DFT results

KMg(CO3)F (#174) by DFT (r2SCAN) => magnetization M 0.00 μB per atom